formula & symmetry & system & theory & remark & result \\
\hline
Pt$_2$AuAg$_8$(100) & C2/m & film 7.0 angstroms in thickness & r²SCAN & - & electron work function 4.96 eV \\
Y$_2$MnPt$_3$Si$_4$ & P-4m2 & nickel dopant on a manganese site, 1 out of 4 & PBEsol & doubtful: the cells may be in different spin or electronic states, so their differences needn't come from the stated change & substitution energy -0.89 eV \\
Zn$_3$S$_2$Te & P3m1 & iodine dopant on a sulfur site (site 1 of 2), with 25% iodine & r²SCAN & - & lattice constant a 4.048 Å; c lattice constant 10.49 Å; average distance from the dopant site to its 4 nearest neighbors 2.912 Å; lattice volume change on a per-atom basis 10.71 % \\
Ta3ReSe8 & Imm2 & - & r²SCAN+rVV10 & - & electronic density of states near the Fermi level (within about 0.4 eV) 0.363 states/eV per atom \\
MgTi$_2$Ir$_2$(100) & P4/mbm & film 11.1 angstroms in thickness & HSE06 & - & theoretical band gap E$_g$ 0.00 eV \\
BaSr & - & (10-10) film, about 11 Å thick, with Ca for the outermost Ba & PBEsol & - & mean nearest-neighbour distance 4.051 Å; height difference Δz between the highest and lowest atoms 8.287 Å; substituent–host nearest-neighbor distance in the film 3.928 Å \\
Sc$_3$Hf$_5$N$_8$ & R-3m & neutral scandium vacancy defect, 32 atoms per supercell & r²SCAN & - & electronic density of states near the Fermi level (within about 0.4 eV) 0.197 states/eV per atom \\
Co$_2$Zn$_2$Ga(100) & P4/mbm & film 5.9 angstroms in thickness & PBEsol & - & electron work function 4.38 eV \\
Au$_3$Sb$_2$ & R-3m & arsenic dopant on an antimony site, 1 out of 14 & PET-OMAD-S (machine-learned potential) & - & substitution energy 0.37 eV \\
InSbTe3 & P2/m & sheet, 1 layer & rev-vdW-DF2 & - & theoretical band gap E$_g$ 0.00 eV \\
Zr2CuSi4 & Cmcm & (001) surface, 9.2 Å film & PET-OMat-S (machine-learned potential) & - & surface energy γ 1.68 J m-2 \\
Ti$_4$TaRu$_3$Cu$_2$ & Cm & neutral copper antisite on the ruthenium site (site 1 of 3), 30 atoms per supercell & SG4 & - & electronic density of states near the Fermi level (within about 0.4 eV) 0.720 states/eV per atom \\
Mn$_3$Fe$_2$Ge$_3$ & Fmmm & - & PBEsol & - & D$_{calc}$ 8.992 g cm⁻³; mean nearest-neighbour distance 2.455 Å; lattice constant a 5.650 Å; b-axis lattice constant 8.033 Å; c lattice constant 8.046 Å; average distance d$_{avg}$ from Mn to the 8 nearest atoms 2.457 Å \\
BaMnFeP$_2$ & - & (100)-oriented film, approx. thickness 8 Å, Co instead of the outermost Mn & PBEsol & - & mean nearest-neighbour distance 2.375 Å; height difference Δz between the highest and lowest atoms 6.143 Å; substituent–host nearest-neighbor distance in the film 2.111 Å \\
AgIn$_4$AlTe$_8$ & P-42m & iodine dopant on a tellurium site (next to 1 Al and 2 In), with 12.5% iodine & HSE06 & - & theoretical largest energy gap near the Fermi level 0.597 eV; theoretical energy gap between occupied and unoccupied states 0.000 eV \\
ZrRh$_2$Cu & Fm-3m & cobalt dopant on a copper site, 1 out of 8 & PBEsol & - & substitution energy 0.66 eV \\
Pb$_3$Sn$_3$S$_4$Se$_2$ & P3m1 & neutral lead vacancy defect (site 1 of 3), relative to the pure elements, supercell of 36 atoms & PBEsol & - & formation energy E$_f$ 1.25 eV \\
Ru$_2$IrCuAl$_2$(101) & P4/mmm & film 8.4 angstroms in thickness & PET-MAD-S 1.6 (machine-learned potential) & - & surface energy γ 2.65 J m-2 \\
WMoS$_3$Te & R3m & neutral tellurium vacancy defect, 54 atoms per supercell & HSE06+D3(BJ) & - & theoretical largest energy gap near the Fermi level 0.900 eV; theoretical energy gap between occupied and unoccupied states 0.900 eV \\
MnWN$_2$ & P6$_3$/mmc & - & r²SCAN & - & electronic density of states near the Fermi level (within about 0.4 eV) 0.200 states/eV per atom; spin polarization near the Fermi level -9.00 %; largest atomic spin magnetic moment 4.242 μ_B \\
MgMn$_2$Cl$_6$ & C2/m & - & HISS & not the ground state & theoretical band gap E$_g$ 5.66 eV \\
Ti3GaN2 & P63/mmc & - & OFR2 & - & electronic density of states near the Fermi level (within about 0.4 eV) 0.487 states/eV per atom \\
Sr$_2$TiRuO$_6$ & P4/mmm & - & r²SCAN & - & theoretical band gap E$_g$ 0.00 eV \\
Bi$_4$TeSe$_5$ & Cm & - & rVV10 & - & mean atomic volume 31.4 Å³ per atom \\
Ta3NbTi2C6 & P3m1 & - & PBEsol & - & electronic density of states near the Fermi level (within about 0.4 eV) 0.323 states/eV per atom \\
BaAs$_3$ & P2$_1$/c & - & TASK & - & theoretical minimum direct energy gap 2.038 eV \\
B2 NiAl & Pm-3m & tin dopant on a nickel site, 1 out of 16 & r²SCAN & - & lattice constant a 2.900 Å; average distance from the dopant site to its 8 nearest neighbors 2.683 Å; lattice volume change on a per-atom basis 3.902 % \\
KCl$_2$(010) & C2/m & film 4.3 angstroms in thickness & r²SCAN & - & theoretical minimum direct energy gap 3.040 eV \\
CuTi$_2$Sb$_3$ & P-4m2 & - & vdW-DF2 & - & electronic density of states near the Fermi level (within about 0.4 eV) 0.737 states/eV per atom \\
Sr8RhAu2 & C2/m & (010) surface, 9.6 Å film & HSE06 & - & electronic density of states near the Fermi level (within about 0.2 eV) 0.504 states/eV per atom \\
Mg$_2$Cd$_3$ZnS$_6$ & P3m1 & indium dopant on a cadmium site (site 1 of 3), 1 out of 12 & HSE12s & - & theoretical largest energy gap near the Fermi level 2.177 eV; theoretical energy gap between occupied and unoccupied states 0.000 eV \\
wurtzite-stannite Cu$_2$CdGeS$_4$ & Pmn2$_1$ & bismuth dopant on a cadmium site, 1 out of 4 & HSE06 & - & theoretical energy gap between occupied and unoccupied states 0.896 eV; total spin moment per cell 1 μ_B; largest atomic spin magnetic moment 0.311 μ_B \\